According to r2SCAN, an O atom (of a hydroxyl; neighbours Ga at 1.95 Å (which has 5 O), In at 2.14 Å (6 O); H at 0.982 Å; 0.98 Å from the defect) at interstitial H (charge +1; as a hydroxyl; nearest metals Ga at 2.3 Å, Ga at 2.7 Å, In at 2.8 Å, Zn at 2.9 Å and In at 3.0 Å) in non-crystalline InGaZnO4 formed by cooling at 3 kelvin per picosecond (remark: such values missed their lab check; a learned potential made the glass; includes a lasting rearrangement of the glass; the sign means little, as η is near 1) has a quadrupole coupling C_Q of ¹⁷O of 5.63 MHz and a field-gradient asymmetry η of 0.98.